{"compound": "Fr5Br4I", "space_group": "Immm, no. 71", "system": "(100) facet, 7.9 Å film", "method": "PET-MAD-S 1.6+D3(BJ) (machine-learned potential)", "specific surface energy [J/m^2]": 0.22}
{"compound": "Fe4CoNi2", "space_group": "Fmm2, no. 42", "method": "r2SCAN", "atomic volume [Å3/atom]": 11.3}
{"compound": "RhPd", "space_group": "P-3m1, no. 164", "method": "PET-OMat-S (machine-learned potential)", "E_form [eV per atom]": 0.06}
{"compound": "Sc2Pt9Ni", "space_group": "P4/mmm, no. 123", "system": "scandium-site titanium (Ti_Sc), 1 in 4", "method": "r2SCAN", "near-Fermi-level density of states (DOS, window half-width ≈ 0.4 eV) [states/eV per atom]": 0.786}
{"compound": "VFeGa", "space_group": "I4mm", "method": "r2SCAN", "near-Fermi-level density of states (DOS, window half-width ≈ 0.2 eV) [states/eV per atom]": 0.500, "average Fermi velocity [10⁵ m/s]": 2.215}
{"compound": "FeCo3Si4", "space_group": "R3, no. 146", "system": "silicon-site arsenic (As_Si) (next to 6 Co, 1 Fe and 6 Si), 1 in 16", "method": "r2SCAN", "substitutional energy [eV]": 1.48}
{"compound": "LaCuS2", "space_group": "P3m1, no. 156", "system": "(11-20) facet, 6.1 Å film", "method": "LDA", "electron affinity (EA) [eV]": 3.02}
{"compound": "FeNi2", "space_group": "I4_1/amd, no. 141", "system": "(001) facet, 10.5 Å film", "method": "PBEsol", "specific surface energy [J/m^2]": 2.65}
{"compound": "YbRu2Si2", "space_group": "I4/mmm, no. 139", "system": "(100) facet, 8.3 Å film", "method": "r2SCAN", "mean nearest-neighbour (NN) spacing [Å]": 2.492, "film thickness (nucleus to nucleus) [Å]": 6.236, "minimum interatomic distance [Å]": 2.326}
{"compound": "Al5Ge", "space_group": "Cmmm, no. 65", "system": "neutral antisite aluminum on the germanium sublattice (Al_Ge), 36-atom cell, Ge-rich", "method": "r2SCAN+SOC", "remark": "doubtful: it includes the strain energy of another functional's geometry", "formation enthalpy [eV]": -0.77}
{"compound": "Mg2CuAl", "system": "(0001) slab, about 13 Å thick (on the ordered crystal's own axes), with Zn for the outermost Mg", "method": "LDA", "near-Fermi-level density of states (DOS, window half-width ≈ 0.2 eV) [states/eV per atom]": 0.291}
{"compound": "Co4Zn", "space_group": "I4/m", "system": "(101) surface, 8.9 Å film", "method": "MACE-MPA-0 (machine-learned potential)", "specific surface energy [J/m^2]": 2.24}